With Boltzmann equation in PET-MAD, on a structure that the potential relaxed and DFT didn't, we obtain for SrSi2B2O8 (space group Pnma, No. 62) (temperature: 300) a Λ at κ_cum/κL = 0.5 (MLP-based phonon BTE, 300 K) of 19.5 nm, a 300 K lattice thermal conductivity (LTC) along a from the Peierls–Boltzmann equation using a machine-learned potential of 3.49 W/m·K and a bb component of the lattice thermal conductivity tensor at 300 K (BTE with MLIP force constants) of 5.55 W/m·K.